NiIn6 (P4/mmm) by r²SCAN -> mean Bader charge (Ni) -0.51 e, mean Bader charge (In) 0.09 e
Ba2Pd(AsO4)2 (C2/m) by r²SCAN -> mean Bader charge (Ba) 1.68 e, mean Bader charge (Pd) 0.95 e, mean Bader charge (As) 2.76 e, mean Bader charge (O) -1.23 e